Computed values

According to PET-OMat-S (machine-learned potential), a two-dimensional structure of ordered PtS0.5Se1.5 (strained +4.8% along both in-plane axes) has a strain energy per atom of 45.24 meV/atom and a mean normal membrane stress (tension positive) of 3.534 N/m.
At the PBE+D3(BJ) level, 1T-SnSe2 in P-3m1 (-1.2% biaxial strain in the (0001) plane) shows a strain along the (0001) plane normal of 1.278 %.
At the GGA-PBEsol level, the Fe-Pt-Ni compound FePt2Ni in P4/mmm shows an a-axis lattice constant of 3.810 Å, a lattice parameter c of 3.629 Å, a density ρ of 15.90 g/cm³ and a mean nearest-neighbour distance of 2.631 Å. Experiment gives it a = 3.871, c = 3.635 Å (ferronickelplatinum) and a density of 15.39 g/cm³ (ferronickelplatinum, calculated from X-ray cell).
At the r2SCAN+D3(BJ) level, Zn4SiGe3N8 in P1 ([010] axis strained uniaxially by +2.4%) shows a computed band gap Eg of 2.4 eV.
At the PBE+U level, AgNiMo2O8 in C2/c shows a maximum local spin moment of 1.790 μ_B.
According to r²SCAN, Cr2As2O7 in C2/m has a net magnetic moment μ of 0.0 μB/atom.
According to PW91, RbLuSeTe in Pmm2 has a CBM effective mass of 0.39 m_0.
At the SevenNet-0 (machine-learned potential) level, the calcium lead fluoride Ca3PbF8 in Pm-3m shows a shear modulus (VRH average) of 30.29 GPa, a modulus of elasticity (Hill average) of 79.99 GPa, a single-crystal elastic constant C11 of 132.1 GPa, a single-crystal elastic constant C12 of 45.19 GPa, a single-crystal elastic constant C44 of 23.72 GPa and a Poisson's ratio from the Hill-averaged bulk and shear moduli of 0.320.
At the GGA-PBE level, the cesium rubidium zirconium chloride CsRbZrCl6 in F-43m (remark: doubtful) shows a hole eff. mass (directional harmonic avg.) of 2.187 m_0.
According to PBE0, ordered CoGe0.5Si0.5 in P21 (remark: doubtful: the step to a band edge, which was taken from another method's bands, may not hold here) has a computed band gap Eg of 0.7 eV.
According to GGA-PBEsol, PbSi3C2Ge2 in Pm ([001] axis strained uniaxially by +2%) has an electronic density of states near the Fermi level (within about 0.4 eV) of 0.205 states/eV per atom.
According to r²SCAN, HfTi3Si2Ge2 in Pm ((001) in-plane biaxial strain of -2.25%) has an a-axis lattice constant of 4.991 Å, a b-axis length of 3.631 Å, a lattice parameter c of 6.860 Å, a density ρ of 6.991 g/cm³, a mean nearest-neighbour distance of 2.510 Å and a shortest Ge–neighbor distance in the first coordination shell of 2.537 Å.
According to HSE, the indium aluminum gallium oxide InAl2GaO6 in R3 ((0001) in-plane biaxial strain of +2%) has a computed band gap Eg of 4.2 eV.
At the MACE-MPA-0 (machine-learned potential) level, ordered Mg0.5Zn0.5O in R-3m (remark: without LO-TO splitting) shows a highest-frequency Γ mode without LO–TO splitting of 512 1/cm.
At the GGA-PBEsol level, ordered PbS0.5Se0.5 in R-3m shows a formation energy per atom of -0.5 eV per atom.
At the GGA-PBE level, ordered Ge0.125Si0.875 in P-4m2 ((001) in-plane biaxial strain of -3%) shows a computed min. direct gap of 0.773 eV.